ωB97M-V/SMD//B3LYP-D4 predicts that H3PO4-mediated Si–N bond scission by water at the Si(NH2)2-NH unit of the Si(NH2)2NH(SiH2NH) ring (silicon nitride cluster model, aqueous phase) (extra explicit waters: 3, etchant: 1 M, mechanism: associative) (remark: this method missed its lab check; the change with temperature is unreliable; ωB97M-V's Si-N barriers are far below those from measured etch rates) has an effective activation Gibbs energy at 80 °C (maximum rise above the lowest preceding minimum, reactants included) of 19.2 kJ/mol, a log10 of the per-bond transition state theory rate in s⁻¹ at 80 °C in 1 M etchant of 10.0, an effective activation Gibbs energy at 160 °C (maximum rise above the lowest preceding minimum, reactants included) of 35.8 kJ/mol and a log10 of the per-bond transition state theory rate in s⁻¹ at 160 °C in 1 M etchant of 8.6.
ωB97M-V/SMD//B3LYP-D4 predicts that the aqueous oxidation of the Ge-Ge bond of Ge(OGeH3)3-GeH3 (a cluster model of germanium under its native oxide) by HO2⁻ (stepwise oxidative pathway, 1 M etchant, 3 added explicit waters) (remark: this method missed its lab check; the change with temperature is unreliable; probably too high, as this functional overestimates saddles with a long O-O bond; ωB97M-V's barriers for Ge and SiGe are far above those from measured etch rates) has an effective activation Gibbs energy at 80 °C (maximum rise above the lowest preceding minimum, reactants included) of 87.9 kJ/mol and a log10 of the per-bond transition state theory rate in s⁻¹ at 80 °C in 1 M etchant of -0.1.